* rhombohedral Al₅PAs₄ (R3m): hybrid DFT (HSE06) volume 22.4 Å³/atom
* rhombohedral Mg₂Sc₂Ag₃ (R-3m): DFT (r2SCAN) resistivity from phonons at 300 K (in the basal plane) 33.73 μΩ cm, resistivity from phonons at 300 K (along c) 20.76 μΩ cm, electron-phonon coupling constant λ 0.278, electrons' mean free path at 300 K 7.392 nm
* cubic Mo₃Ni (Pm-3n), keeping the Ta₃Ni lattice: DFT (r2SCAN) mean distance to the nearest neighbour 2.607 Å, mean distance from the Mo site to its 14 nearest neighbours 2.943 Å
* M'-type YTaO₄, (100) biaxial strain, ε = -2%: HSE06+BSE (remark: doubtful: the result may have an error that comes from the set-up or the analysis) energy of the lowest bright exciton 5.150 eV
* rhombohedral AuGaS₂ (R-3m): MACE-MPA-0 (machine-learned potential) lowest optical phonon at the zone centre (negative if imaginary) 65.15 cm⁻¹
* orthorhombic Ta₂WTiC₄ (Cmmm): rev-vdW-DF2 density of states within about 0.2 eV of the Fermi level 0.323 states/eV per atom
* cubic Mg₆Al₂N (Fm-3m): DFT-PBEsol lowest optical phonon at the zone centre (negative if imaginary) 112.0 cm⁻¹
* tetragonal Co₂NiAl (P4/mmm), at 6 GPa: MACE-MPA-0 (machine-learned potential) volume 11.0 Å³/atom